Crystal; Symmetry; Case; Method; Remark; Surface energy per unit area [J/m^2]; experiment
BaCaZn(010) surface; C2/m; thickness t = 4.4 Å; r²SCAN; -; 0.47; -
full-Heusler MgPd2Sb(110) surface; -; thickness t = 11.4 Å; DFT-LDA; doubtful: it includes the strain energy of another functional's geometry; 0.96; -
SrCaTe4(100) surface; P4/nbm; thickness t = 3.4 Å; DFT-LDA; doubtful: it includes the strain energy of another functional's geometry; 0.66; -
MgPb2SSe2; P3m1; (11-20) surface, 6.1 Å film; GGA-PBEsol; -; 0.56; -
Ca4In3; R-3; (11-20) surface, 14.5 Å film; r²SCAN+D3(BJ); doubtful: it includes the strain energy of another functional's geometry; 0.83; -
Nb4AgSnC2(11-20) surface; P-6m2; thickness t = 4.8 Å; HSE; doubtful: it includes the strain energy of another functional's geometry; 2.18; -
HfTa3WC5(110) surface; I4mm; thickness t = 8.9 Å; GGA-PBEsol; -; 1.66; -
NiAg2Zn5(100) surface; I4/mmm; thickness t = 10.0 Å; MACE-MPA-0 (machine-learned potential); -; 0.95; -
RuPtNi3Al5; P4mm; (110) surface, 8.4 Å film; HSE12; doubtful: it includes the strain energy of another functional's geometry; 1.82; -
NbMo2Al8; C2/m; (100) surface, 4.5 Å film; GGA-PBEsol; -; 2.17; -
YRuSn2(001) surface; Cmcm; thickness t = 14.7 Å; r²SCAN; -; 1.20; -
titanium monoaluminide (TiAl); Pmma; (010) slab, thickness t = 13.5 Å; mBEEF; doubtful: it includes the strain energy of another functional's geometry; 1.61; -
In2Al3PAs4(010) surface; Cm; thickness t = 8.2 Å; rev-vdW-DF2; doubtful: it includes the strain energy of another functional's geometry; 0.77; -
A15 wolfram(311) surface; -; thickness t = 4.4 Å; r²SCAN; -; 3.68; W (Im-3m): mean surface energy = 2.9 J/m² (crystal-vapor)
Lu2Zr2O7(110) surface; C2/m; thickness t = 5.4 Å; HISS; doubtful: it includes the strain energy of another functional's geometry; 1.25; -
cadmium germanium nitride (CdGeN2); Pna2_1; (010) slab, thickness t = 13.7 Å; DFT-LDA; doubtful: it includes the strain energy of another functional's geometry; 1.78; -